| Formula | Space group | Case | Theory | γ_surf [J/m2] |
|---|---|---|---|---|
| Nb2NiSi2 | C2/m | (20-1) surface, no spin | r²SCAN | 2.30 |
| Cu₆TaNbTe₈ (copper tantalum niobium telluride) | P-4m2, no. 115 | (100) surface plane | r²SCAN | 0.54 |